First-principles data

Li3HSe (Pm-3m) | DFT (r2SCAN) | D_calc: 2.75 g/cm3 | cohesive energy of the solid: 2.93 eV atom⁻¹
NbW2MoS8 (Pmm2) | vdW-DF3-opt2 | D_calc: 6.22 g/cm3 | energy relative to the most stable decomposition products: 6 meV atom⁻¹ | electronic density of states at the Fermi level N(EF): 0.24 per eV per atom